{"compound": "AlB3N4", "space_group": "P-43m, cubic", "system": "neutral point defect V_{B}, 32-atom cell", "method": "DFT-PBEsol", "net spin moment of the cell [μB]": 0.914, "largest spin moment on one atom [μB]": 0.139}